r²SCAN predicts that Ta2CrWN2 (tantalum chromium tungsten nitride) [P2_1/m] has a mean radius of the first coordination shell around the chromium site of 2.098 angstrom.